First-principles data

rutile GeO2 (P42/mnm, tetragonal), Sc substituting for Ge, charge 0, spin 1/2, about Cs symmetry, nucleus: Ge with 6 O at 1.83 to 1.97 Å, 1.97 Å from the atom with the most spin by PBEsol on HSE06 geometries (remark: the isotropic part lacks core polarization) → isotropic ⁷³Ge hyperfine coupling a 5.14 MHz, axial ⁷³Ge hyperfine coupling b (A∥ = a + 2b) 0.08 MHz
diamond-cubic Ge, C-vacancy complex (V_Ge–C_Ge), at the measured lattice, charge -3, spin 1/2, about Cs symmetry, nucleus: Ge with 4 Ge at 2.45 to 2.46 Å, 5.8 Å from the atom with the most spin, mean of 2 alike by HSE (remark: the isotropic part lacks core polarization) → isotropic ⁷³Ge hyperfine coupling a -2.11 MHz, axial ⁷³Ge hyperfine coupling b (A∥ = a + 2b) -1.00 MHz
2H-AlN, Zn–Ge complex (Zn_Al–Ge_Al), charge -1, spin 1/2, about C1 symmetry, nucleus: Ge with 4 N at 1.90 to 2.00 Å, part of the defect and with the most spin by PBEsol on HSE06 geometries (remark: this charge is never the stable one; the isotropic part lacks core polarization) → isotropic ⁷³Ge hyperfine coupling a -471 MHz, axial ⁷³Ge hyperfine coupling b (A∥ = a + 2b) -5.98 MHz
zinc-blende SiGe (F-43m), Au on Si's site, an ordered alloy, charge +1, spin 1, about C1 symmetry, nucleus: Ge with 3 Si at 2.38 to 2.42 Å and 1 Au at 2.50 Å, 2.5 Å from the atom with the most spin by HSE (remark: the ground state is unsure; the isotropic part lacks core polarization) → isotropic ⁷³Ge hyperfine coupling a -11.9 MHz, axial ⁷³Ge hyperfine coupling b (A∥ = a + 2b) -5.18 MHz